Computed values

Formula	Space group	Functional	Remark	Result
tetragonal Ag9Au	P4/mmm	PET-OMat-S (machine-learned potential)	-	Voigt–Reuss–Hill shear modulus 21.63 GPa; isotropic Young's modulus in the Voigt–Reuss–Hill (VRH) scheme 60.14 GPa; C11 126.6 GPa; C12 62.26 GPa; C13 84.53 GPa; C33 107.0 GPa
tetragonal CaScSb	P4/nmm	PET-OMAD-S (machine-learned potential)	-	Voigt–Reuss–Hill shear modulus 31.60 GPa; isotropic Young's modulus in the Voigt–Reuss–Hill (VRH) scheme 77.91 GPa; C11 82.88 GPa; C12 29.03 GPa; C13 28.76 GPa; C33 99.80 GPa
Fe6SnGe	P4/mmm	MACE-MPA-0 (machine-learned potential)	-	Voigt–Reuss–Hill shear modulus 57.35 GPa; isotropic Young's modulus in the Voigt–Reuss–Hill (VRH) scheme 152.9 GPa; C11 192.4 GPa; C12 129.6 GPa; C13 138.5 GPa; C33 173.5 GPa
trigonal NaSrScF6	P312	GGA-PBEsol	-	Voigt–Reuss–Hill shear modulus 22.94 GPa; isotropic Young's modulus in the Voigt–Reuss–Hill (VRH) scheme 60.00 GPa; C11 83.13 GPa; C12 41.62 GPa; C13 41.06 GPa; C33 60.84 GPa
trigonal CsRb3Na2P2	P3m1	GGA-PBEsol	-	Voigt–Reuss–Hill shear modulus 8.39 GPa; isotropic Young's modulus in the Voigt–Reuss–Hill (VRH) scheme 20.94 GPa; maximum zone-centre phonon frequency ω_max of the modelled cell 171.6 1/cm; formation energy referenced to the P63/mmc phases of Rb2NaP and Cs2NaP 3.409 meV atom⁻¹; isotropic Poisson ratio (VRH) 0.248; longitudinal wave velocity of the polycrystalline aggregate 2.872 km s⁻¹
monoclinic ScBr2I	C2/m	PET-OMat-S+D3(BJ) (machine-learned potential)	-	Voigt–Reuss–Hill shear modulus 7.77 GPa; isotropic Young's modulus in the Voigt–Reuss–Hill (VRH) scheme 20.02 GPa; isotropic Poisson ratio (VRH) 0.288
tetragonal VAu5	P4/mmm	MACE-MPA-0 (machine-learned potential)	not the ground state	Voigt–Reuss–Hill shear modulus 27.80 GPa; isotropic Young's modulus in the Voigt–Reuss–Hill (VRH) scheme 77.94 GPa; C11 181.1 GPa; C12 96.96 GPa; C13 117.3 GPa; C33 162.2 GPa
PdAl2	Fm-3m	PET-OMAD-S (machine-learned potential)	-	Voigt–Reuss–Hill shear modulus 44.62 GPa; isotropic Young's modulus in the Voigt–Reuss–Hill (VRH) scheme 119.3 GPa; C11 170.7 GPa; C12 97.45 GPa; C44 50.93 GPa; isotropic Poisson ratio (VRH) 0.337